Computed values

At the r2SCAN-D4/SMD//B3LYP-D4 level, the aqueous cleavage of the Si-O bond of SiF2-O in the ring SiF2O(SiH2O)4 (a cluster model of SiO2) by HF with H3O⁺ (associative reaction path, 1 M etchant as a preformed complex, 3 added explicit waters) (remark: this method missed its lab check) shows an activation free energy at 25 °C (largest rise from the reactants or any earlier minimum) of 51.0 kJ mol⁻¹ and a log10 of the Eyring rate constant per bond (s⁻¹) at 25 °C and 1 M preassociated etchant of 3.9.

According to transition-state theory on optB88-vdW//r2SCAN+rVV10, the reaction Ru(EtCp)* + H2 → RuH(EtCp)* + H* (with that H on an atom that held the fragment) on methylated amorphous SiO2 (a model of SiOCH), with 2.8 Si-CH3 and 1.4 OH per nm², carrying the product of O-H* + Ru(EtCp)(dmpd) → O-Ru(EtCp)* + Hdmpd (at a gas pressure of 10 Pa, in a 1.45 nm² simulation cell) (remark: not checked against measurements; one patch of a glass that a learned potential made; the precursor's own reaction is doubtful; the slab may have a lower form) has an Arrhenius activation energy for reaction from the adsorbed state (250 °C) of 0.93 eV, a log10 of the surface reaction rate constant relative to the adsorbed state, k in s⁻¹, T = 250 °C of 4.2 and a log10(r_fwd / s⁻¹) per site at 250 °C, reverse reaction neglected of -3.3.

At the LDA on r2SCAN+rVV10 geometries level, (Sr_Hf, V_O) defect pair at the 180° domain wall parallel to (100) in the polar orthorhombic Pca2₁ phase of HfO2 (with the tetragonal pattern reversed and the polar layers in register, charge 0, defect at (0, 0, 0) and (0.25, -0.25, 0.25) of the non-polar parent's cell, 3-fold O site, one defect per 51 Å² of wall) (remark: not checked against measurements) shows a magnitude of ΔE between the domains on either side of the wall of 0.010 eV.

At the LAK on r2SCAN geometries level, an O atom (bonded to 1 In, 1 Ga and 1 Zn; 2.89 Å from the defect) at an O vacancy holding one H (charge -1; as H on metal; the missing O was bonded to 2 In and 1 Ga; nearest metals Ga at 1.8 Å, In at 2.2 Å, Zn at 2.7 Å, Ga at 3.0 Å and In at 3.2 Å) in a-InGaZnO4 (low density, 4.75 g/cc) (remark: such values missed their lab check; a learned potential made the glass; it may ionize in a larger cell; metals trap two of the electrons, and in HSE06 such forms are almost never as stable as charge +1) shows a ¹⁷O NMR quadrupolar coupling parameter C_Q of -3.18 MHz.